Simulation summary

tetragonal Zr$_{2}$Fe intermetallic (I4/mcm) / PBEsol / modulus of rigidity (G) 32 GPa / Young's modulus of elasticity 89 GPa
V6C5 (P3112), dilute Cr solute / r2SCAN / ΔH$_{sol}$(Cr on V site) 0.12 eV / solution energy of Cr on the V site at saturation 0.12 eV / relaxation volume of Cr on the V site -0.2 Å^3
orthorhombic vanadium iron boride VFe$_{2}$B$_{4}$ (Immm) / PBEsol / magnetic moment 0.32 Bohr magnetons per atom
monoclinic NiO$_{8}$Te$_{3}$Zn (C2) / r²SCAN+rVV10 / heat of formation -1.27 eV per atom
BaSrLa4O8 (Pmc21) / r2SCAN / ρ$_{calc}$ 6.22 g/cm3 / signed distance to the hull of all other phases (positive above) 24 meV/atom / cohesive energy E$_{c}$ 6.45 eV per atom
tetragonal PdAg$_{3}$ intermetallic (I4/mmm), (100) surface plane / r2SCAN / WF 4.48 eV
tetragonal erbium platinum silicide ErPt$_{2}$Si$_{2}$ (112) surface (I4/mmm) / r2SCAN / WF 4.47 eV
ErCuW2O8 (P2/c) / DD-r²SCANH (remark: 4f levels left out) / calculated E$_{gap}$ 2.16 eV
orthorhombic GdISe (Pmmn) / r²SCAN+rVV10 / largest atom-resolved magnetic moment 6.99 μB / μ_0M_s 0.00 T / energy change from FM to the most stable non-FM ordering -4 meV per magnetic atom
tetragonal Sc$_{3}$TaRu$_{4}$ intermetallic (I4/mmm), (314) surface plane / r2SCAN / WF 3.62 eV
MgCdZn2Se4 (I-42m), interstitial Pd / r²SCAN+rVV10 / binding energy of a single interstitial Pd atom -1.22 eV / volume change on inserting one Pd atom 6.6 Å^3 / change in the cell's net magnetic moment due to a single palladium interstitial 0.00 μB
monoclinic gadolinium telluride Gd$_{5}$Te$_{7}$ (C2/m) / r2SCAN / bulk elastic modulus 50 GPa
tetragonal Zr$_{4}$PdGa intermetallic (I422), (112) surface plane / r2SCAN / WF 3.76 eV
TlCdBr3 (Pnma) / HSE06 / calculated E$_{gap}$ 3.64 eV
cubic tantalum indium arsenide TaIn$_{15}$As$_{16}$ (I$\bar{4}$3m) / r²SCAN+rVV10 / modulus of rigidity (G) 27 GPa / Young's modulus of elasticity 70 GPa
Al2VO5 (C2/c) / HSE06 / calculated E$_{gap}$ 3.25 eV